Simulation summary

BaCoAsO6 (P312) / HSE06 / formation energy per atom: -1.48 eV/atom
Rb<sub>5</sub>Li<sub>3</sub>O<sub>4</sub> (#215) / HSE06 / formation energy per atom: -0.83 eV/atom
HfSn2GeO8 (Cmm2) / LDA (remark: doubtful: it includes the strain energy of another functional's geometry) / formation energy per atom: -2.49 eV/atom
SrWO<sub>4</sub> (#13) / LDA / formation energy per atom: -2.94 eV/atom [experiment: SrWO4 (tetragonal, I41/a): formation enthalpy = -1656 kJ/mol]
BeZn<sub>3</sub>S<sub>4</sub> (#121) / PBEsol / formation energy per atom: -0.89 eV/atom
Ga<sub>3</sub>Al<sub>2</sub>N<sub>4</sub>As (#160) / OFR2 / formation energy per atom: -0.76 eV/atom
Ti<sub>4</sub>Cu<sub>3</sub>Hg (#139) / HSE06 / formation energy per atom: 0.07 eV/atom
Ag<sub>2</sub>SiTe<sub>3</sub> (#14) / LDA (remark: doubtful: it includes the strain energy of another functional's geometry) / formation energy per atom: 0.00 eV/atom
BaAg<sub>2</sub>As<sub>2</sub> (#139) / SevenNet-l3i5 (machine-learned potential) / formation energy per atom: -0.53 eV/atom
MgPt4ZnSb (P4/mmm) / PET-OMat-S (machine-learned potential) / formation energy per atom: -0.52 eV/atom
ScW<sub>5</sub> (#65) / PET-OMAD-S (machine-learned potential) / formation energy per atom: 0.07 eV/atom
Ca2AuP (Fm-3m) / PET-OMAD-S (machine-learned potential) / formation energy per atom: -0.93 eV/atom